Simulation summary

Calculations on Y₈CSe₃S₃ in R3̄m with r2SCAN yield a centroid of the occupied S 3p PDOS (E_F = 0) of -5.48 eV. With r2SCAN, we obtain for NbHfCa₂As₄ in P2/m a centroid of the occupied As 4p PDOS (E_F = 0) of -2.95 eV. With r2SCAN, we obtain for La3AuC in C2/m a centroid of the occupied C 2p PDOS (E_F = 0) of -1.77 eV. Calculations on ScHf2ZrP4 in P2/m with r2SCAN yield a centroid of the occupied P 3p PDOS (E_F = 0) of -4.15 eV.